Bi (No. 12)
functional: r²SCAN+rVV10
⟨q_Bader⟩(Bi): 0.00 e

BaCa2PbCl8 (No. 10)
functional: r²SCAN+rVV10
electron effective mass m*: 1.40 m_0